DFT results

H_i in orthorhombic Ag-Zn-Al compound AgZnAl [Pnma] was studied in r2SCAN, where its interstitial hydrogen binding energy equals -1.14 eV, its volume change on inserting one H atom equals 8.8 Å^3 and its change in total magnetization of the cell upon insertion of one H atom equals 0.00 μ_B.
Within r2SCAN, H_i in tetragonal La-Cu-Cd compound La2Cu2Cd [P4/mbm] is found to have an interstitial hydrogen binding energy of 0.64 eV, a volume change on inserting one H atom of 3.0 Å^3 and a change in total magnetization of the cell upon insertion of one H atom of 0.00 μ_B.